- C2MoSc (P6_3/mmc): r²SCAN Allen-Dynes logarithmic average frequency ωln calculated with the r2SCAN functional 21.9 meV, λL (clean limit, r2SCAN) 86 nm, intrinsic coherence length ξ0 from r²SCAN 2 nm, relative spread of the superconducting gap Δk across the Fermi surface in r2SCAN 24 %, r2SCAN product λ⟨ω²⟩ of EPC constant and mean square phonon frequency 3081 meV², clean-limit depairing current density 869 MA/cm²
- C2Nb3Se (P6_3/mmc): r²SCAN Allen-Dynes logarithmic average frequency ωln calculated with the r2SCAN functional 23.7 meV, λL (clean limit, r2SCAN) 71 nm, intrinsic coherence length ξ0 from r²SCAN 303 nm, relative spread of the superconducting gap Δk across the Fermi surface in r2SCAN 39 %, r2SCAN product λ⟨ω²⟩ of EPC constant and mean square phonon frequency 454 meV²
- Zr5N4 (Cmmm): r²SCAN Allen-Dynes logarithmic average frequency ωln calculated with the r2SCAN functional 21.7 meV, λL (clean limit, r2SCAN) 70 nm, ξ0 (clean limit) 17 nm, relative spread of the superconducting gap Δk across the Fermi surface in r2SCAN 37 %, r2SCAN product λ⟨ω²⟩ of EPC constant and mean square phonon frequency 935 meV²
- B8Mg3Mo (P6/mmm): r²SCAN Allen-Dynes logarithmic average frequency ωln calculated with the r2SCAN functional 47.7 meV, λL (clean limit, r2SCAN) 47 nm, intrinsic coherence length ξ0 from r²SCAN 99 nm, relative spread of the superconducting gap Δk across the Fermi surface in r2SCAN 388 %, r2SCAN product λ⟨ω²⟩ of EPC constant and mean square phonon frequency 2166 meV²
- BaPd2Ra7Te2 (P-3m1): r²SCAN Allen-Dynes logarithmic average frequency ωln calculated with the r2SCAN functional 4.8 meV, electron–phonon coupling constant times mean square phonon energy 4 meV²
- Ni3H2Se (P4/nmm): r²SCAN Allen-Dynes logarithmic average frequency ωln calculated with the r2SCAN functional 23.4 meV, λL (clean limit, r2SCAN) 65 nm, intrinsic coherence length ξ0 from r²SCAN 328 nm, r2SCAN product λ⟨ω²⟩ of EPC constant and mean square phonon frequency 967 meV²
- Be15LiPd2 (P-6m2): r²SCAN Allen-Dynes logarithmic average frequency ωln calculated with the r2SCAN functional 45.2 meV, r2SCAN product λ⟨ω²⟩ of EPC constant and mean square phonon frequency 885 meV²
- Nd3Th (Pm-3m): r²SCAN Allen-Dynes logarithmic average frequency ωln calculated with the r2SCAN functional 7.4 meV, λL (clean limit, r2SCAN) 64 nm, intrinsic coherence length ξ0 from r²SCAN 35 nm, relative spread of the superconducting gap Δk across the Fermi surface in r2SCAN 25 %, r2SCAN product λ⟨ω²⟩ of EPC constant and mean square phonon frequency 81 meV²